* monoclinic lanthanum niobate, Nb monovacancy: r2SCAN with HSE06 band edges trap level Et − Ev (+3/+2) 0.39 eV, trap depth Ec − Et (+3/+2) 4.97 eV, trap level Et − Ev (0/-1) 2.15 eV, trap depth Ec − Et (0/-1) 3.22 eV, trap level Et − Ev (-1/-5) 2.42 eV, trap depth Ec − Et (-1/-5) 2.95 eV
* Mg2AsN3 in Cmc21, O at the N position, site 8b at 0.15 0.19 0.41: hybrid DFT (HSE06) trap level Et − Ev (+1/-1) 3.12 eV, trap depth Ec − Et (+1/-1) 0.98 eV